Simulation summary

Task: estimate the RPBE on r²SCAN+rVV10 geometries result for ferroelectric orthorhombic (Pca2_1) ZrO2(001) sandwiched between RhAl(110) electrodes under short-circuit conditions (8 cation planes thick, CsCl-type RhAl strained to fit the film, abrupt single-domain model, polarization counted from cubic fluorite, polarized from bottom to top, with one O moved from the film's outermost layer into the electrode at the top interface, one per 80 Å², neutral cell) (remark: the same calculation in r2SCAN+rVV10 missed its lab check; an electrode reconstructed; the defect may be spread over several sites; includes a slide or shear of the stack).
Answer: energy cost of moving the O atom from the film into the electrode 2.82 eV

Q: What does HSE06 give for Al on La's site next to Y on La's site in hexagonal La2O3 (P-3m1) (charge +1, spin 1/2, about C1 symmetry, nucleus: La with 7 O at 2.33 to 3.17 Å, 3.17 Å from the atom with the most spin) (remark: a lower, rearranged state exists; the isotropic part lacks core polarization)?
A: The ¹³⁹La Fermi contact hyperfine coupling is -8.43 MHz and the b(¹³⁹La) (A∥ = a_iso + 2b) is 2.02 MHz.